BiMg8Sc15O32 in R-3m; r2SCAN0; D_calc: 3.92 g/cm3; decomposition energy ΔEd (compound minus competing phases): 77 meV per atom
BaZn2O3 in Immm, (010)-oriented surface; r2SCAN; surface formation energy: 0.83 J m-2